At the r²SCAN+rVV10 level, orthorhombic CdAlSbTe in Pmn21, #31 shows a shear elastic modulus of 21 GPa and a Young's modulus of 56 GPa. At the r²SCAN level, Ba11AlSb3As6 in Iba2 shows a shear elastic modulus of 16 GPa and a Young's modulus of 39 GPa. According to r²SCAN, Hf7TiO16 in P1 has a shear elastic modulus of 102 GPa and a Young's modulus of 252 GPa. According to r²SCAN, tetragonal Ni2Cu4Ga6Al3 intermetallic in P4/mmm, #123 has a shear elastic modulus of 49 GPa and a Young's modulus of 128 GPa. According to r²SCAN+rVV10, rhombohedral BiScO3 (bismuth scandate) in R3c, #161 has a shear elastic modulus of 44 GPa and a Young's modulus of 116 GPa. At the r²SCAN level, Be3As2 in Ia-3 shows a shear elastic modulus of 64 GPa and a Young's modulus of 154 GPa. According to r²SCAN+U, monoclinic sodium nickel tin oxide (Na2NiSnO4) in P2/m, #10 has a shear elastic modulus of 73 GPa and a Young's modulus of 181 GPa. At the r²SCAN+rVV10 level, rhombohedral gallium arsenide (GaAs3) in R3m, #160 shows a shear elastic modulus of 14 GPa and a Young's modulus of 38 GPa. At the r²SCAN+U+rVV10 level, trigonal manganese vanadium chloride (MnV5Cl12) in P-3m1, #164 shows a shear elastic modulus of 14 GPa and a Young's modulus of 36 GPa. According to r²SCAN, rhombohedral Hf2TaRe3 intermetallic in R-3m, #166 has a shear elastic modulus of 84 GPa and a Young's modulus of 227 GPa. According to r²SCAN, tetragonal MgCu5Cd4 intermetallic in P4/mmm, #123 has a shear elastic modulus of 33 GPa and a Young's modulus of 89 GPa. At the r²SCAN+U level, HfV3O8 in Pc shows a shear elastic modulus of 90 GPa and a Young's modulus of 233 GPa. At the r²SCAN level, monoclinic yttrium indium arsenide (YIn5As6) in Cm, #8 shows a shear elastic modulus of 20 GPa and a Young's modulus of 54 GPa. At the r²SCAN level, rock-salt tin arsenide shows a shear elastic modulus of 42.8 GPa and a Young's modulus of 107 GPa. At the r²SCAN+D4 level, trigonal Ge6As2P6Se3 in P31m, #157 shows a shear elastic modulus of 18 GPa and a Young's modulus of 45 GPa. At the r²SCAN level, rhombohedral hafnium zirconium nitride (HfZrN2) in R-3m, #166 shows a shear elastic modulus of 161 GPa and a Young's modulus of 404 GPa.